First-principles data

[DFT-r2SCAN] Fe2Co4AlSi (P4/mmm, #123): cell volume per atom = 11.1 Å³/atom